DFT results

* amorphous SnO2, reaction Sn-O + NH3 → Sn-NH2 + H-O of one molecule with one Sn-O bond, at one 2.05 Å bond picked for a low transition state, with the attacked Sn bonded to 5 O, and the leaving O to 3 Sn at angles of 106° and 126° to the bond, in the product: r²SCAN+rVV10 (remark: a learned potential made the glass; other bonds change too; the attacked bond doesn't fully break) atoms-in-molecules (AIM) charge on the Sn undergoing attack 2.49 e, leaving O Bader charge -1.28 e, AIM charge on the nitrogen atom from the reactant molecule -1.39 e, QTAIM charge of the transferred H atom 0.64 e